Simulation summary

According to r2SCAN meta-GGA, Sr7Co2O10 (Imm2) (remark: the magnetic order is undecided) has a magnetic moment of 0.00 μB/atom.

According to r2SCAN meta-GGA, scheelite scandium phosphate has a magnetic moment of 0.00 μB/atom.

According to r2SCAN+rVV10, CsSnAs (Pnma, orthorhombic) has a magnetic moment of 0.00 μB/atom.

At the r2SCAN+rVV10 level, Hf5NiSb3 (P63/mcm) shows a magnetic moment of 0.00 μB/atom.

According to r2SCAN meta-GGA, CrPSe3 (C2/m, monoclinic) has a magnetic moment of 0.00 μB/atom.

According to r2SCAN+rVV10, BaCdAsF (P4/nmm, tetragonal) has a magnetic moment of 0.00 μB/atom.

According to r2SCAN+rVV10, RbSrBi (P-62m, hexagonal) has a magnetic moment of 0.00 μB/atom.

At the r2SCAN+U level, MnTiO4 (P-421m, tetragonal) shows a magnetic moment of 0.00 μB/atom.